Computed values

* Ba contact to Si (111): r²SCAN with HSE06 band edges n-type barrier height 0.38 eV, p-type barrier height 0.74 eV